PBEsol at r2SCAN's lattice run on alpha-quartz SiO₂ (space group P3₂21), boron–copper complex (B(Si)–Cuᵢ), charge 0, C1 symmetry, local vibrational mode: the 3rd highest of 4, mostly of atoms other than the defect's B, in a phonon gap (remark: its lab check passed, but had no case like this) finished: harmonic vibrational frequency = 925 cm⁻¹
PBEsol at r2SCAN's lattice run on β-Si3N4 (space group P63/m), C on Si's site next to C on Si's site, charge +1, Cs symmetry, local vibrational mode: the 2nd highest of 5 finished: harmonic vibrational frequency = 1212 cm⁻¹
PBEsol at r2SCAN's lattice run on diamond cubic Si (space group Fd-3m), Sn on Si's site next to interstitial N, charge +1, Cs symmetry, local vibrational mode: the 2nd highest of 3 (remark: the structure may be metastable in r2SCAN) finished: ω_harm (64-site cell, 1 k-point) = 785 cm⁻¹
r2SCAN meta-GGA run on wurtzite GaN, silicon dopant on a nitrogen site (Si(N)), charge 0, Cs but nearly C3v symmetry, local vibrational mode: the 2nd highest of 3, in a phonon gap (remark: its lab check passed, but had no case like this) finished: harmonic vibrational frequency = 442 cm⁻¹, harmonic vibrational frequency with silicon-30 substituted for the defect's silicon-28 atom = 433 cm⁻¹
RPBE at r2SCAN's lattice run on 4H-SiC (space group P6₃mc), nitrogen–hydrogen complex (N(C)–Hᵢ), 4H polytype, charge 0, Cs symmetry, local vibrational mode: the 2nd highest of 4 finished: harmonic vibrational frequency = 1470 cm⁻¹
GGA-PBEsol run on hydroxylated α-Al2O3(0001), with 15.3 bridging OH per nm², band of the bend of OH bonded to two Al and Hf (the higher in wavenumber of 2 such; one mode per cell) at the reacting site after the step O-H* + HfI4 → O-HfI3* + HI, 1.4 nm² cell (remark: such values missed their lab check in r2SCAN+rVV10; the product may have lower forms) finished: harmonic frequency = 1092 cm⁻¹
PBEsol at r2SCAN's lattice run on polar orthorhombic HfO₂ (space group Pca2₁), aluminum–hydrogen complex (Al(Hf)–Hᵢ), charge -2, C1 symmetry, local vibrational mode: the highest of 3 finished: ω_harm (96-site cell, 1 k-point) = 1490 cm⁻¹
r2SCAN meta-GGA run on α-Ge, substitutional nitrogen impurity (N(Ge)), at the measured lattice, charge -1, C3v symmetry, local vibrational mode: the only one, 2-fold degenerate (remark: may depend on the cell's size and k-points) finished: harmonic vibrational frequency = 560 cm⁻¹, localised-mode wavenumber in the harmonic approximation for ¹⁵N rather than ¹⁴N on the defect's N site = 543 cm⁻¹
rev-vdW-DF2 run on a-Si₂N₂O surface (1.7 NH₂ nm⁻², 3.4 OH nm⁻², 3.4 NH nm⁻²), band of the N-H stretch of hydrogen-bonded NH bonded to two Si (mixed with the O-H stretch of hydrogen-bonded OH bonded to Si; the higher in wavenumber of 2 such; one mode per cell), cell area 1.2 nm² (remark: such values missed their lab check in r2SCAN+rVV10; one small patch, and a learned potential made the glass) finished: harmonic frequency = 3475 cm⁻¹